GGA-PBEsol predicts that Cu3SbTe2Se2 [C2] has a calculated density of 6.123 g/cm^3, an avg. NN distance rNN of 2.449 Å, a lattice parameter a of 12.94 Å, a lattice constant b of 5.829 Å, a c lattice constant of 5.835 Å and a cell angle beta (conventional cell) of 116.6 deg.

rev-vdW-DF2 gives antimony pentaselenide [C2/m] a calculated density of 4.927 g/cm^3, a lattice constant b of 3.843 Å, a cell angle beta (conventional cell) of 102.7 deg and a mean nearest-neighbour (NN) distance of selenium for a coordination number of 2 of 2.680 Å.

r²SCAN gives Al8MoNiTaTi [P3m1] a calculated density of 5.574 g/cm^3, an avg. NN distance rNN of 2.554 Å, a lattice parameter a of 5.124 Å, a c lattice constant of 7.853 Å, a mean nearest-neighbour (NN) distance of tantalum for a coordination number of 16 of 2.941 Å and a mean nearest-neighbour (NN) distance of titanium for a coordination number of 16 of 2.937 Å.

GGA-PBEsol predicts that SiO2 [I41/amd] has a calculated density of 3.854 g/cm^3, an avg. NN distance rNN of 1.762 Å and a mean nearest-neighbour (NN) distance of silicon for a coordination number of 6 of 1.778 Å. Experiment gives SiO2 (phase not stated) a density of 2.65 g/cm³ (crystalline).

r2SCAN+D3(BJ) gives NbS6V2 [P-31m] a calculated density of 3.901 g/cm^3, an avg. NN distance rNN of 2.389 Å, a lattice parameter a of 5.765 Å, a c lattice constant of 5.724 Å, a mean nearest-neighbour (NN) distance of vanadium for a coordination number of 6 of 2.383 Å and a mean nearest-neighbour (NN) distance of niobium for a coordination number of 6 of 2.438 Å.

r²SCAN predicts that AlAs2HfZr5 [Amm2] has a calculated density of 7.400 g/cm^3, an avg. NN distance rNN of 2.800 Å, a lattice parameter a of 3.883 Å, a lattice constant b of 12.72 Å, a c lattice constant of 7.370 Å and a mean nearest-neighbour (NN) distance of zirconium for a coordination number of 11 of 3.075 Å.

HSE gives Cu4GeMg2Se8Si [Amm2] a calculated density of 4.772 g/cm^3, an avg. NN distance rNN of 2.389 Å, a lattice parameter a of 8.082 Å, a lattice constant b of 8.078 Å, a c lattice constant of 11.04 Å and a mean nearest-neighbour (NN) distance of selenium for a coordination number of 4 of 2.450 Å.

r²SCAN predicts that Fe2HfSe4Ti5Zr6 [Cm] has a calculated density of 7.235 g/cm^3, an avg. NN distance rNN of 2.615 Å, a lattice parameter a of 7.328 Å, a lattice constant b of 12.67 Å, a c lattice constant of 6.888 Å and a cell angle beta (conventional cell) of 90.13 deg.

HSE predicts that FeHf2PdSb2 [I-42d] has a calculated density of 10.81 g/cm^3, an avg. NN distance rNN of 2.636 Å, a lattice parameter a of 6.188 Å, a c lattice constant of 12.24 Å and a mean nearest-neighbour (NN) distance of palladium for a coordination number of 8 of 2.721 Å.

HSE gives Al5As2N3 [C2] a calculated density of 3.812 g/cm^3, an avg. NN distance rNN of 2.017 Å, a lattice parameter a of 10.68 Å, a lattice constant b of 4.862 Å, a c lattice constant of 7.626 Å and a cell angle beta (conventional cell) of 134.0 deg.

r²SCAN gives LaPd5PtScSi [Cm] a calculated density of 9.839 g/cm^3, an avg. NN distance rNN of 2.495 Å, a lattice parameter a of 9.766 Å, a lattice constant b of 5.741 Å, a c lattice constant of 6.486 Å and a cell angle beta (conventional cell) of 119.3 deg.

GGA-PBEsol gives ZnScAlSnN4 [Pm] a calculated density of 5.050 g/cm^3, an avg. NN distance rNN of 1.983 Å, a lattice parameter a of 5.305 Å, a lattice constant b of 3.331 Å, a c lattice constant of 5.807 Å and a cell angle beta (conventional cell) of 90.11 deg.

r²SCAN predicts that C2V3 [Cmcm] has a calculated density of 6.035 g/cm^3, an avg. NN distance rNN of 2.000 Å, a lattice parameter a of 2.923 Å, a lattice constant b of 9.390 Å, a c lattice constant of 7.091 Å and a mean nearest-neighbour (NN) distance of vanadium for a coordination number of 4 of 2.089 Å.

r²SCAN gives Al2Ta3W3 [Pmm2] a calculated density of 14.64 g/cm^3, an avg. NN distance rNN of 2.599 Å, a lattice parameter a of 5.066 Å, a lattice constant b of 5.074 Å, a c lattice constant of 5.065 Å and a mean nearest-neighbour (NN) distance of tantalum for a coordination number of 14 of 2.946 Å.

r2SCAN+rVV10 gives Br2CoRhTe2 [Pm] a calculated density of 6.547 g/cm^3, an avg. NN distance rNN of 2.526 Å, a mean nearest-neighbour (NN) distance of cobalt for a coordination number of 6 of 2.523 Å and a mean nearest-neighbour (NN) distance of rhodium for a coordination number of 6 of 2.600 Å.

r²SCAN gives GeHfZr [P-62m] a calculated density of 9.538 g/cm^3, an avg. NN distance rNN of 2.791 Å, a lattice parameter a of 7.411 Å, a c lattice constant of 3.760 Å and a mean nearest-neighbour (NN) distance of zirconium for a coordination number of 4 of 2.736 Å.